DFT results

Q: What does PBE0-D3(BJ)//ωB97X-D3(BJ) give for gaseous IrHF3 (name: trifluorohydridoiridium)?
A: The relative electronic energy of the quartet state (doublet = 0) is 0.15 eV.

Task: estimate the PBE0-D3(BJ)//ωB97X-D3(BJ) result for gaseous Ru(C2H4)(CO)⁺ (doublet, cation of: carbonyl(ethylene)ruthenium).
Answer: relative electronic energy of the quartet state (doublet = 0) 0.34 eV

Task: estimate the r2SCAN-D4//ωB97X-D3(BJ) result for gaseous IrF3⁺ (doublet, cation of: iridium trifluoride) (remark: a ground state's spin is unsure).
Answer: relative electronic energy of the quartet state (doublet = 0) -0.18 eV

Task: estimate the r2SCAN-D4//ωB97X-D3(BJ) result for gaseous Zr(OH) (name: hydroxozirconium).
Answer: relative electronic energy of the quartet state (doublet = 0) 0.02 eV